When the (112) surface plane of Re<sub>4</sub>VB<sub>3</sub> in I4/mcm is calculated with r2SCAN meta-GGA, the E<sub>surf</sub> is 2.7 J/m2.
When the (010) surface plane of SnLaGe in Cmcm is calculated with r2SCAN meta-GGA, the E<sub>surf</sub> is 0.9 J/m2.
We ran r2SCAN meta-GGA on the (001) surface plane of SrB<sub>2</sub>O<sub>4</sub> in Pbcn and found that its E<sub>surf</sub> is 0.4 J/m2.
When tetragonal Ir$_2$Si$_2$Tb(100) surface in P4/nmm is calculated with r2SCAN meta-GGA, the E<sub>surf</sub> is 1.9 J/m2.
We ran r2SCAN meta-GGA on the (111) surface of MgAgIn in F-43m and found that its E<sub>surf</sub> is 0.7 J/m2.
When the (100) surface plane of NdTe<sub>3</sub> in P2<sub>1</sub>/m is calculated with r2SCAN+D4, the E<sub>surf</sub> is 0.3 J/m2.
When the (011) surface plane of AlCuLi in Imma is calculated with r2SCAN meta-GGA, the E<sub>surf</sub> is 1.2 J/m2.
We ran r2SCAN+rVV10 on the (100) surface of Bi2B3Br3 in I4/mcm and found that its E<sub>surf</sub> is 0.1 J/m2.